BaZn2Al2Ga3 in Cm was studied in DFT (r2SCAN), where its density of states within about 0.4 eV of the Fermi energy equals 0.255 states/eV per atom and its excess enthalpy over a mechanical mixture of Immm BaZn2Al5 and Immm BaZn2Ga5 equals -4.809 meV/atom.
A vanadium-for-Cr substitution (site 1 of 2) in orthorhombic Cr3C2 in Cmcm (1 in every 18 substituted) was studied in BEEF-vdW, where its density of states within about 0.4 eV of the Fermi energy equals 0.787 states/eV per atom.
Within DFT (PBEsol), a neutral Sc vacancy in hexagonal Ga5PtSc3 in P-62m (27-atom host supercell) is found to have a density of states within about 0.4 eV of the Fermi energy of 0.369 states/eV per atom.
A Ga-for-Si substitution (9-fold site) in rhombohedral Ni2PdSi4 in R-3m (1 in every 16 substituted) was studied in r2SCAN+SOC, where its density of states within about 0.4 eV of the Fermi energy equals 0.267 states/eV per atom.
Within hybrid DFT (HSE06), Ba5InGa2 in Fmmm is found to have a density of states within about 0.4 eV of the Fermi energy of 0.877 states/eV per atom.
Within r2SCAN+rVV10+SOC, a Hf-for-Sr substitution in tetragonal Zn4SrGe3 in P4/mmm (12.5% Hf-doped) is found to have a density of states within about 0.4 eV of the Fermi energy of 0.201 states/eV per atom.
tetragonal Ga2NiRhSr in I-4m2 was studied in DFT (r2SCAN), where its density of states within about 0.4 eV of the Fermi energy equals 0.430 states/eV per atom.
Within MS0, a neutral N vacancy in orthorhombic IrZr3N in Cmcm (30-atom host supercell) is found to have a density of states within about 0.4 eV of the Fermi energy of 0.640 states/eV per atom.